Simulation summary

GLLB-SC gives MgScS2I (I-4m2) (+1.5% (001) biaxial strain) a calculated minimum direct energy gap of 4.126 eV.